According to PBEsol ΔSCF on r2SCAN+rVV10 geometries, a surface O atom (bonded to 3 Hf; 4.7 Å below the adsorbate-free surface's top heavy atom; one of 2 alike) beside intact adsorbed AlCl3 on fluorinated monoclinic HfO2(-111), with 18.3 F per nm² (coverage 0.76 per nm²) (remark: its lab check passed, but had no case like this; the surface is metastable, as it has a lower form; a bond of the surface opens) has an O 1s binding energy (referenced to the vacuum level of the adsorbate-free surface, calibrated to one measured line) of 537.43 eV and an O 1s core-level shift with respect to the substrate line of -0.40 eV.

At the HSE06 ΔSCF on r2SCAN+rVV10 geometries level, a surface O atom (bonded to Si, and to Al of the adsorbate; 0.5 Å below the adsorbate-free surface's top heavy atom) beside the adsorbed product of the step O-H* + AlMe3 → O-AlMe2* + CH4 on dried amorphous SiO2 substrate with exposed, strained silicon sites and 1.4 × 10¹⁴ free OH groups per cm² (coverage 0.69 per nm²) (remark: its lab check passed, but had no case like this; one small patch, and a learned potential made the glass; the surface is metastable, as it has a lower form; the product may have lower forms) shows an O 1s binding energy (referenced to the vacuum level of the adsorbate-free surface, calibrated to one measured line) of 536.58 eV and an O 1s core-level shift with respect to the substrate line of -1.58 eV.